DFT results

HSE06 gives Ba2MgCdPt4In2 (C222) a bulk modulus of 75 GPa.
HSE06 predicts that MgCuTe₂ (Amm2) has a density of states within about 0.2 eV of the Fermi energy of 0.318 states/eV per atom and a ⟨v_F⟩ of 7.214 10⁵ m/s.
HSE06 predicts that TiRhSn (P6₃/mmc) has a theoretical VBM–CBM gap of 0.00 eV.
SevenNet-0 (machine-learned potential) predicts that CaNbB₄ (P6/mmm) has a polycrystalline shear modulus in the Voigt-Reuss-Hill approximation of 103.7 GPa, an isotropic Young's modulus in the Voigt–Reuss–Hill (VRH) scheme of 269.1 GPa, a second-order elastic constant C11 of 352.0 GPa, a second-order elastic constant C12 of 161.3 GPa, a second-order elastic constant C13 of 137.5 GPa and a second-order elastic constant C33 of 422.3 GPa.
HSE06 predicts that CoPtNiAl₃ (P4mm) has a density of states within about 0.2 eV of the Fermi energy of 0.234 states/eV per atom.
PBEsol+DMFT predicts that MnFeCoNi (I-4m2) has a max. long-lived d moment (PM state) of 1.918 μB, a maximum instantaneous local moment of a d shell of 2.699 μB and an effective mass enhancement of 3.066.
PBEsol predicts that Ba2SbZnN (P4/mmm) has a formation energy from the elements of -0.33 eV per atom.
vdW-DF3-opt2 gives Mg4Cu4As3P (I4mm) a formation energy from the elements of -0.36 eV per atom.